## (100) Tl2PtCl5Br surface (I4mm), 6.9 Å thin film
PBEsol results
ionization potential (IP): 6.7 eV